Compound & Symmetry & System & Functional & Remark & Average nearest-neighbour interatomic distance [Å] & Minimum distance from O to its nearest neighbors [Å] & Longest center-to-vertex distance in the O coordination polyhedron [Å] \\
\hline
Ta₂NbWO₈ & Imm2, orthorhombic & +1.6% (001) biaxial strain, out-of-plane dimension fixed & PBEsol & doubtful: the cells may differ in a second way, such as a distortion that only some of them made, so their differences needn't come from the stated change & 2.025 & 1.993 & 2.109 \\